Calculated properties

Compound & Symmetry & Case & Theory & Remark & Result \\
\hline
reaction 5 Ta((CH3)3CN)(N(CH3)2)3(g) + 29/2 Si2Cl6(g) → Ta5Si3(s) + 5 CH3C(CH2)CH3(g) + 10 CH3NCH2(g) + 26 SiCl2(g) + 10 HCN(g) + 35 HCl(g) & - & - & ωB97M(2) with measured sublimation enthalpies and rev-vdW-DF2's formation energy of the solid & the same calculation in ωB97M-V missed its lab check & reaction enthalpy at 298 K 96.67 eV \\
gaseous RhO(OH) & - & name: hydroxooxorhodium & CCSD(T)//ωB97X-D3(BJ) & not checked against measurements & vertical electron affinity EA_v 2.08 eV; adiabatic electron affinity EA_ad 2.24 eV; vertical detachment energy (VDE) of the anion 2.67 eV \\
cubic Ir & Fm-3m & free-standing wire, 0.65 nm across and running along [100],, 9 atoms per repeat & DFT (r2SCAN) & magnetic here, unlike the bulk, perhaps spuriously & mean relative bond-length change Δd/d$_0$ on relaxing the ideal bulk-truncated structure -3.0 %; maximum internuclear distance across the wire 5.1 Å \\
free pair of neutral magnesium and ruthenium atoms & - & lowest electronic state found, relative to the separate atoms & scalar-relativistic MP2 & not checked against measurements; less sure, as one determinant describes the pair poorly & V(r = 0.6 Å) 574.3 eV; V(r = 2 Å) 0.156 eV \\
gaseous GeCl2(NEtMe) & - & name: dichloro(ethylmethylamido)germanium & binary-encounter-Bethe (BEB) theory on Hartree-Fock orbitals with an ωB97M-V threshold & not checked against measurements; its ionization threshold is unsure & electron-impact total ionization cross section (TICS) at 10 eV 0.219 Å²; electron-impact total ionization cross section (TICS) at 12 eV 0.602 Å²; electron-impact total ionization cross section (TICS) at 15 eV 2.31 Å²; electron-impact total ionization cross section (TICS) at 20 eV 6.59 Å²; electron-impact total ionization cross section (TICS) at 30 eV 12.8 Å²; electron-impact total ionization cross section (TICS) at 50 eV 18.0 Å² \\
surface-bound CH$_3$Cl on (001)-oriented, Mo/N-terminated beta-phase Mo$_2$N & - & - & optB88-vdW//rev-vdW-DF2 & the same calculation in rev-vdW-DF2 missed its lab check on binding energies & harmonic-oscillator adsorption free energy at 10 Pa, 200 °C 0.29 eV; harmonic-oscillator adsorption free energy at 10 Pa, 300 °C 0.51 eV; harmonic-oscillator adsorption free energy at 10 Pa, 400 °C 0.72 eV \\
an isolated pair of neutral Li and Ne atoms & - & lowest electronic state found, relative to the separate atoms & scalar-relativistic r2SCAN & not checked against measurements & V(r = 0.25 Å) 483.5 eV; V(r = 0.3 Å) 326.5 eV; V(r = 0.35 Å) 233.1 eV; V(r = 0.4 Å) 175.3 eV; V(r = 0.45 Å) 137.8 eV; V(r = 0.5 Å) 111.2 eV \\
a-HfO$_2$/a-InGaZn$_4$O$_7$ interface with a nearby oxygen vacancy & - & 4.0 Å into the amorphous InGaZn4O7 from interface 2, at a site bonded to 1 Ga + 2 Zn & HISS & one site in one model; shallow levels aren't counted; includes a wider rearrangement of the stack; a lower structure may be missing & stable charge state q at E$_F$ = E$_V$ (amorphous InGaZn$_4$O$_7$) 2 e; equilibrium charge state at E$_F$ = E$_C$ in a-InGaZn$_4$O$_7$ 0.00 e \\
S at the coincidence interface of Mo(110) with N-terminated TiN(111) & - & one solute atom per 0.98 nm², matched at 14:13 surface cells, rotated by 0.8°, TiN strained by 0.2% and -2.7% & DFT-PBEsol & not checked against measurements; an idealized interface, with no sites tried inside the TiN & segregation energy at the most stable site, relative to a substitutional site in bulk Mo (negative = favorable segregation) -0.33 eV \\
the Os-rich antiphase boundary on (1 0 0) with displacement vector 1/2[1 -1 1] in CsCl-type OsAl & - & - & LAK + Landauer transport & the same calculation in r2SCAN missed its lab check on pure metals' clean boundaries & resistance–area product (RA) 4.54 fΩ m²; average electron reflection coefficient 85.1 %; area-normalized Landauer conductance 0.1875 ×10¹⁵ S/m² \\
sinoite (Si$_2$N$_2$O) & - & Zn at the Si position, net spin 1 μB at charge -1 and 0 μB at charge -2 & HISS & such values missed their lab check & 0 K emission peak width (FWHM) for capture of a CBM electron by the -1 charge state 0.68 eV; emission FWHM at 0 K for hole capture in charge state -2 0.61 eV \\
amorphous In-Ga-Zn oxide (In:Ga:Zn = 1:1:4) & - & Zn atom (bonded to 5 O; 3.16 Å from the defect) at interstitial H (charge -1; as H on metal; nearest metals In at 1.8 Å, In at 2.0 Å, Zn at 3.0 Å, Zn at 3.0 Å and Zn at 3.2 Å) & LAK on r2SCAN geometries & such values missed their lab check; a learned potential made the glass; usually not the lowest form at this charge; includes a lasting rearrangement of the glass & C_Q (e²qQ/h) of ⁶⁷Zn -13.4 MHz \\
Sb_Cu substitutional defect at the Σ5(210)[001] STGB in fcc Cu & - & one Sb atom per 0.14 nm² of boundary, pulled along its normal at 0 K with the lateral lattice held, 30-site bicrystal 3.6 Å across at its narrowest with boundaries 12 Å apart, strain counted from the clean bicrystal's length, tension positive & DFT-PBEsol & - & normal stress at 0% strain -11.4 GPa; normal stress at 3% strain -4.0 GPa; normal stress at 6% strain 2.1 GPa; normal stress at 9% strain 6.8 GPa; normal stress at 12% strain 10.0 GPa; normal stress at 15% strain 12.4 GPa \\
zinc blende GaP & - & Cr at the Ga position & hybrid DFT (HSE06) & a charge may not be stable; this method missed its lab check & lowest stable net charge -2 e \\
amorphous 2:1:2 indium-gallium-zinc oxide & - & Zn atom (bonded to 4 O; 3.33 Å from the defect) at interstitial H (charge -1; as a hydroxyl; nearest metals In at 2.6 Å, In at 2.6 Å, Zn at 2.7 Å, Zn at 2.8 Å and Zn at 3.0 Å) & DFT (r2SCAN) & not checked against measurements; a learned potential made the glass; it may ionize in a larger cell; metals trap two of the electrons, and in HSE06 such forms are almost never as stable as charge +1; includes a lasting rearrangement of the glass; without the cell's charged background, about 0.2 eV higher per unit of positive charge; with the core hole its sign may differ & ΔE$_B$(Zn 1s, initial state) with respect to the pristine-film Zn average 0.12 eV; initial-state ΔBE(Zn 1s) vs. the same atom without the defect 0.05 eV \\
diamond cubic Si & Fd-3m & Ge on Si's site next to interstitial Si, charge -1, spin 1/2, about Cs symmetry, nucleus: Si with 4 Si at 2.34 to 2.36 Å, 5.05 Å from the atom with the most spin, mean of 2 alike & hybrid DFT (HSE06) & probably depends on the cell's size; sensitive to the k-mesh & Voronoi spin population of the atom 0.009 electrons; N$_s$↑ − N$_s$↓ in the atom's PAW sphere 0.004 electrons; local p-channel spin population (PAW-sphere projection) 0.001 electrons \\